In2GaAlAs4 (I-4), Sn substituting for Al, 1 in 4 by PBEsol (remark: doubtful) → substitution energy 1.34 eV
Mo4S3Te5 (Cm), Se substituting for S (site 3 of 3), 1 in 6 by revTPSS (remark: doubtful: it includes the strain energy of another functional's geometry) → substitution energy 0.23 eV
ordered SnS0.5Se0.5 (No. 31), Cl at the S position, substitution level 1/8 by r2SCAN+rVV10 → substitution energy 0.23 eV
nevskite (BiSe) (No. 164), Mo at the Bi position (site 1 of 3), substitution level 1/18 by rev-vdW-DF2 → substitution energy 3.18 eV
lonsdaleite Ge, substitutional Si impurity, substitution level 1/36 by WC (remark: doubtful: it includes the strain energy of another functional's geometry) → substitution energy 0.07 eV
CdAlGaS4 (P2), Sb substituting for Cd (site 2 of 2), 1 in 4 by WC (remark: doubtful: it includes the strain energy of another functional's geometry) → substitution energy 2.82 eV
In2Ge2O7 (Fd-3m), Mg substituting for In, 1 in 8 by LAK (remark: doubtful: it includes the strain energy of another functional's geometry) → substitution energy -0.16 eV
Bi2O2BrCl (No. 74), Cd at the Bi position (site 2 of 2), substitution level 1/8 by LDA (remark: doubtful: it includes the strain energy of another functional's geometry) → substitution energy 1.90 eV
PdNiSi2 (P21/m), Pt substituting for Pd, 1 in 8 by LDA (remark: doubtful: it includes the strain energy of another functional's geometry) → substitution energy -0.33 eV
GeSi2N4 (No. 9), vanadium at the Si position (site 1 of 2), substitution level 1/8 by LDA (remark: doubtful: it includes the strain energy of another functional's geometry) → substitution energy 2.02 eV
ordered In0.5Ga0.5P (No. 8), Se at the P position (site 2 of 6), substitution level 1/18 by AM05 (remark: doubtful: it includes the strain energy of another functional's geometry) → substitution energy 0.60 eV
Ta3CN2 (No. 155), Mo at the Ta position, substitution level 1/12 by PET-MAD-S 1.6 (machine-learned potential) → substitution energy 1.06 eV
WVS4 (No. 187), Ga at the vanadium position, substitution level 1/4 by PBE+D3(BJ) → substitution energy 3.65 eV
CuIn2Al3O8 (P1), Sn substituting for In (site 2 of 2), 1 in 4 by PBE → substitution energy 1.10 eV
Fe3Co2Ni (No. 164), Li at the Ni position, substitution level 1/6 by PET-OMat-S (machine-learned potential) → substitution energy 0.31 eV
Sc2GaN3 (No. 139), Zn at the Ga position, substitution level 1/5 by PBEsol → substitution energy 1.30 eV
SnSi2Ge3 (No. 119), In at the Sn position, substitution level 1/5 by PET-OMat-S (machine-learned potential) → substitution energy 0.25 eV
Pd6ZnPb (No. 123), Cd at the Pb position, substitution level 1/4 by r2SCAN → substitution energy 0.11 eV
CeCo2Si2 (No. 139), La at the Ce position, substitution level 1/5 by PET-OMat-S (machine-learned potential) → substitution energy 0.28 eV
GeSi5 (No. 12), Sb at the Si position (site 2 of 5), substitution level 1/30 by PBE (remark: doubtful: it includes the strain energy of another functional's geometry) → substitution energy 0.88 eV
CdTiCl6, Hf at the Ti position in a sheet, substitution level 1/4 by PBEsol → substitution energy -1.60 eV
Sn2Si3C2Ge3 (No. 1), In at the Sn position (site 1 of 2), substitution level 1/6 by SevenNet-l3i5 (machine-learned potential) (remark: doubtful: it relaxed to a cell whose proportions differ from the given one's by over 8%) → substitution energy -0.07 eV
WSiC2 (P63mc), N substituting for C (4-fold site), 1 in 16 by PBE → substitution energy -1.33 eV
HfNbC2 (No. 156), P at the C position, substitution level 1/18 by PET-OMat-S (machine-learned potential) → substitution energy 0.64 eV
Cd2SeTe (P3m1), Cl substituting for Se, 1 in 9 by r2SCAN (remark: doubtful) → substitution energy 0.54 eV
BeGeAs2 (No. 160), Si at the Ge position, substitution level 1/7 by PET-MAD-S 1.6 (machine-learned potential) → substitution energy -0.24 eV
Y2Se2HI (Pmm2), S substituting for Se (10-fold site), 1 in 8 by LDA (remark: doubtful: it includes the strain energy of another functional's geometry) → substitution energy -0.45 eV
W3GeSi5 (No. 42), Al at the Si position (next to 3 Ge, 2 Si and 5 W), substitution level 1/15 by r2SCAN (remark: doubtful: it includes the strain energy of another functional's geometry) → substitution energy -0.07 eV
LaNiBN (P4/nmm), Al substituting for Ni, 1 in 8 by PET-OMat-S (machine-learned potential) → substitution energy 0.37 eV
PbGeSi14 (No. 111), In at the Si position (site 5 of 5), substitution level 1/28 by optB88-vdW (remark: doubtful: it includes the strain energy of another functional's geometry) → substitution energy 0.73 eV
inverse spinel MgGa2O4 (No. 74), Zn at the Ga position (4-fold site), substitution level 1/16 by MACE-MPA-0 (machine-learned potential) → substitution energy 1.75 eV
MgFeB4 (No. 191), Mn at the Mg position, substitution level 1/4 by PET-OMat-S (machine-learned potential) → substitution energy 0.14 eV